* CH₃Cl (space group Cmc2₁), at 4.5 GPa: optB88-vdW cell volume per atom 9.3 Å^3/atom
* La₃PtPd₈ (space group R3̄m): PBEsol elastic stiffness constant C33 219.2 GPa, elastic stiffness constant C44 34.30 GPa, ν_VRH 0.363, isotropic aggregate V_P 4.239 km s⁻¹, speed of sound (shear waves, polycrystal) 1.965 km s⁻¹, Θ_D (elastic) 248.6 K
* Pt₄S₃Se₃Te₂ (space group Cm), +1.8% shear strain between [100] and [010]: r²SCAN+D3(BJ) DOS within ~0.4 eV of E_F 0.283 states/eV per atom, elastic strain energy 0.961 meV atom⁻¹, σ_shear 0.829 GPa
* Ti2Fe2Ir2SnAl (space group P-4m2), -3% uniaxial strain along [110]: PBEsol (remark: doubtful) elastic strain energy 8.890 meV atom⁻¹
* FeSi₂C₆P₆ (space group P3̄1m): rVV10 shear modulus (VRH average) 16.98 GPa, VRH-averaged elastic modulus E 43.24 GPa, ν_VRH 0.273, isotropic aggregate V_P 4.969 km s⁻¹, speed of sound (shear waves, polycrystal) 2.776 km s⁻¹
* SrCuSe₂ (space group Cmcm): r2SCAN unit-cell edge length a 4.286 angstrom, lattice constant b 20.44 angstrom, lattice parameter c 4.793 angstrom, ρ 4.889 g/cm3, average nearest-neighbor distance 2.541 angstrom, d_min(Cu–first shell) 2.337 angstrom
* TaN (tantalum(III) nitride) (space group P6₃mc): LDA DOS within ~0.2 eV of E_F 0.223 states/eV per atom
* RuNi₃Ag₃Al (space group R3m): optPBE-vdW DOS within ~0.2 eV of E_F 0.826 states/eV per atom, spin polarization near the Fermi level -18.86 %, max. atomic spin moment m_s 1.102 μ_B
* Pb2SeTe (space group P4/nmm): LDA cell volume per atom 30.0 Å^3/atom
* PtCu6Tl (space group P-6m2): PET-OMat-S (machine-learned potential) cell volume per atom 13.8 Å^3/atom
* TiIr₂ (space group Fd3̄m): OFR2 DOS within ~0.2 eV of E_F 1.252 states/eV per atom, ΔE (vs. Cmmm phase) 438.1 meV atom⁻¹
* CuHgAlTe₃ (space group Cm): r2SCAN speed of sound (shear waves, polycrystal) 1.852 km s⁻¹, Θ_D (elastic) 198.8 K
* RaAg₂SiS₄ (space group I222): SCAN (remark: doubtful: it includes the strain energy of another functional's geometry) ΔH_f -1.05 eV/atom
* AgF₂H (space group R3̄m): PBEsol theoretical VBM–CBM gap 1.41 eV
* CoIr₃ (space group Pm3̄m), +2.4% biaxial strain in the (001) plane: r2SCAN cell volume per atom 13.7 Å^3/atom
* Sn3C4 (space group C2/m): r2SCAN mean radius of the first coordination shell around the tin site 2.209 angstrom
* FeCo2Ni (space group P2/m): PBEsol magnetic moment per atom 1.59 μB/atom
* Rh₄CoSi₂ (space group R3̄m), spins up-up-down: optB86b-vdW (remark: doubtful) energy relative to the state initialized with parallel spins -12.19 meV per Co atom
* Nb₃Mo₅ (space group P4/mmm): PET-OMAD-S (machine-learned potential) (remark: without LO-TO splitting) highest optical phonon frequency at Γ 254 cm⁻¹
* AsI₂ (space group P1̄): PET-OMAD-S+D3(BJ) (machine-learned potential) shear modulus (VRH average) 11.21 GPa, VRH-averaged elastic modulus E 28.23 GPa, ν_VRH 0.259
* CrIr₂Ge (space group Fm3̄m): TM magnetic moment per atom 1.00 μB/atom
* Sc5GaTe4 (space group I4/m), at 2 GPa: r2SCAN change in cell volume -2.897 %
* WCr₁₀ (space group C2/m): r2SCAN cell volume per atom 11.8 Å^3/atom
* Ag3InGa2Se6 (space group C2/m): BEEF-vdW DOS within ~0.4 eV of E_F 0.314 states/eV per atom
* NaCrSe₂ (space group P3̄m1), at 3 GPa: optPBE-vdW max. atomic spin moment m_s 2.964 μ_B, MAE (positive for easy axis) 0.006 meV atom⁻¹, MAE per unit volume (positive for easy-axis anisotropy) 0.046 MJ/m³, orbital moment of the most magnetic element 0.005 μ_B [experiment: NaCrSe2 (R-3m) at ambient pressure: ordered moment 2.36 μB (for Cr, powder neutron diffraction)]
* Cd3Zn5Te8 (space group R3m): PET-OMAD-S+D3(BJ) (machine-learned potential) lowest zone-center optical phonon frequency (negative if imaginary) 17.07 cm⁻¹
* Ti₂MoPt (space group P4/mmm): MACE-MPA-0 (machine-learned potential) shear modulus (VRH average) 66.14 GPa, VRH-averaged elastic modulus E 176.4 GPa, elastic stiffness constant C11 285.8 GPa, elastic stiffness constant C12 135.4 GPa, elastic stiffness constant C13 112.2 GPa, elastic stiffness constant C33 296.3 GPa
* Na₂InBiI₆ (space group R3): PET-OMat-S (machine-learned potential) incompressibility 12 GPa
* Pb₅ZnSTe₅ (space group P3m1): r²SCAN-L (remark: doubtful: it includes the strain energy of another functional's geometry) ΔH_f -0.37 eV/atom
* ScAl2Ga2N5 (space group I-4m2), -0.5% biaxial strain in the (001) plane: HSE06 cell volume per atom 11.5 Å^3/atom
* ordered Hf₀.₂Zr₀.₈N (space group I4/mmm), +2.4% biaxial strain in the (001) plane: r2SCAN unit-cell edge length a 3.307 angstrom, lattice parameter c 22.66 angstrom, ρ 8.220 g/cm3, average nearest-neighbor distance 2.254 angstrom, d_min(N–first shell) 2.223 angstrom, longest N–neighbour distance in the first coordination sphere 2.339 angstrom
* ordered Hf₂.₅Ti₁.₅Ta₃ (space group Pm), on the lattice of Hf5Ti3Mo6: PBEsol theoretical VBM–CBM gap 0.00 eV